First-principles data

formula, symmetry, system, method, result
AuErRaSe3, Cmcm, H at an interstitial site (H_{i}), "the study of a defect (r²SCAN+rVV10, against HSE06's band edges)", formation energy of interstitial H⁺ with the Fermi level at the valence band maximum 1.04 eV; E_f(defect) at EF = (EV + EC)/2 for the most favorable chemical potentials 2.02 eV
SnMg2GeN4, Pmn2_1, H at an interstitial site (H_{i}), "r²SCAN, against HSE06's band edges", formation energy of interstitial H⁺ with the Fermi level at the valence band maximum -0.79 eV
HgCu2GeSe2S2, C2, H at an interstitial site (H_{i}), "r²SCAN, against HSE06's band edges", formation energy of interstitial H⁺ with the Fermi level at the valence band maximum 0.93 eV
AlHg2CuS4, I-4, H at an interstitial site (H_{i}), "r²SCAN, against HSE06's band edges", formation energy of interstitial H⁺ with the Fermi level at the valence band maximum 0.37 eV